DFT results

compound & case & functional & remark & result \\
\hline
gaseous isoprene & name: 2-methyl-1,3-butadiene & ωB97M-V//ωB97X-D3(BJ) & - & change in the cation's energy on relaxing from the neutral's geometry -0.17 eV \\
gaseous SiMe2F2 & name: difluorodimethylsilane & ωB97M-V//ωB97X-D3(BJ) & - & change in the cation's energy on relaxing from the neutral's geometry -0.72 eV \\
gaseous ZrCl4(SMe2) & name: tetrachloro(dimethyl sulfide)zirconium & ωB97M-V//ωB97X-D3(BJ) & - & change in the cation's energy on relaxing from the neutral's geometry (the cation is in loosely held pieces) -0.97 eV; change in the anion's energy on relaxing from the neutral's geometry -0.44 eV \\
gaseous IrF4 & name: iridium tetrafluoride & ωB97M-V//ωB97X-D3(BJ) & a ground state's spin is unsure & change in the cation's energy on relaxing from the neutral's geometry -0.24 eV \\
gaseous RuCp(CO)2 & name: dicarbonyl(cyclopentadienyl)ruthenium & ωB97M-V//ωB97X-D3(BJ) & - & change in the cation's energy on relaxing from the neutral's geometry -0.42 eV; change in the anion's energy on relaxing from the neutral's geometry -0.41 eV \\
gaseous NiMe & name: methylnickel & ωB97M-V//ωB97X-D3(BJ) & - & change in the cation's energy on relaxing from the neutral's geometry -0.02 eV \\
gaseous WCp2H2 & name: bis(cyclopentadienyl)dihydridotungsten & ωB97M-V//ωB97X-D3(BJ) & - & change in the cation's energy on relaxing from the neutral's geometry -0.18 eV \\
gaseous SnMe2Et & name: ethyldimethyltin & ωB97M-V//ωB97X-D3(BJ) & - & change in the cation's energy on relaxing from the neutral's geometry -0.91 eV; change in the anion's energy on relaxing from the neutral's geometry -0.58 eV \\
gaseous TiBr & name: titanium monobromide & ωB97M-V//ωB97X-D3(BJ) & - & change in the cation's energy on relaxing from the neutral's geometry -0.05 eV; change in the anion's energy on relaxing from the neutral's geometry -0.06 eV \\
gaseous Ru(PhEt) & name: (ethylbenzene)ruthenium & ωB97M-V//ωB97X-D3(BJ) & - & change in the cation's energy on relaxing from the neutral's geometry -0.13 eV; change in the anion's energy on relaxing from the neutral's geometry 0.00 eV \\
gaseous Nb(OMe)3 & name: trimethoxoniobium & ωB97M-V//ωB97X-D3(BJ) & - & change in the cation's energy on relaxing from the neutral's geometry -0.12 eV \\
gaseous SrH & name: strontium monohydride & ωB97M-V//ωB97X-D3(BJ) & - & change in the cation's energy on relaxing from the neutral's geometry -0.05 eV; change in the anion's energy on relaxing from the neutral's geometry -0.03 eV \\
gaseous TaCl5(OH2) & name: aquapentachlorotantalum & ωB97M-V//ωB97X-D3(BJ) & - & change in the cation's energy on relaxing from the neutral's geometry -0.96 eV; change in the anion's energy on relaxing from the neutral's geometry -0.37 eV \\
gaseous dmap & name: 1-dimethylamino-2-propoxyl radical & ωB97M-V//ωB97X-D3(BJ) & - & change in the cation's energy on relaxing from the neutral's geometry (the cation is rearranged) -3.46 eV; change in the anion's energy on relaxing from the neutral's geometry -0.20 eV \\
gaseous CrO2(OH)2 & name: dihydroxodioxochromium & ωB97M-V//ωB97X-D3(BJ) & - & change in the cation's energy on relaxing from the neutral's geometry -0.64 eV; change in the anion's energy on relaxing from the neutral's geometry -0.73 eV \\
gaseous SbH2(NH2) & name: amidodihydridoantimony & ωB97M-V//ωB97X-D3(BJ) & - & change in the cation's energy on relaxing from the neutral's geometry -1.03 eV \\